{"formula": "In3Ga2PAs4", "sg": "R3m", "xc": "PET-OMat-S (machine-learned potential)", "formation energy from the elements [eV atom⁻¹]": -0.25}